DFT results

r2SCAN+rVV10 gives Cd14GeSe16 in Cm a calculated band gap of 0.75 eV.
HSE06 predicts that Ga2HfTeSe3 in P3m1 has a calculated band gap of 0.63 eV.